First-principles data

HSE gives CsAgRuBr3Cl3 (P1) (remark: doubtful: it includes the strain energy of another functional's geometry) a mixing energy relative to CsAgRuCl₆ and CsAgRuBr₆ in the P312 structure of -32.27 meV atom⁻¹.
r²SCAN predicts that triclinic Ag1 Br5 Cl1 Cs1 Ru1 (P1, No. 1) (remark: doubtful: it includes the strain energy of another functional's geometry) has a mixing energy relative to CsAgRuCl₆ and CsAgRuBr₆ in the P312 structure of -5.597 meV atom⁻¹.